Calculated properties

* NbCo2Cu (space group Fm-3m), -1.5% biaxial strain in the (001) plane: DFT (PBEsol) density of states within about 0.2 eV of the Fermi level 0.373 states/eV per atom, mean Fermi velocity 3.583 10⁵ m/s, energy relative to the unstrained cell 0.120 meV/atom, mean in-plane stress, positive in tension -0.063 GPa
* Na₂PH (space group I4mm): PET-OMAD-S (machine-learned potential) volume 20.1 Å³/atom
* tungsten oxide W₂O₃ (space group R-3c): DFT (PBEsol) volume 10.5 Å³/atom
* GaAlS₂Se (space group Cm), under uniaxial strain of +1.2% in the [010] direction: PBEsol on HSE06 bands+SOC electron mobility at 300 K (mean over directions) 220.3 cm²/(V s), electron mobility at 300 K (along the stress) 242.6 cm²/(V s), electron mobility at 300 K (across the stress, on average) 209.1 cm²/(V s), hole mobility at 300 K (mean over directions) 14.79 cm²/(V s), hole mobility at 300 K (along the stress) 28.18 cm²/(V s), hole mobility at 300 K (across the stress, on average) 8.101 cm²/(V s)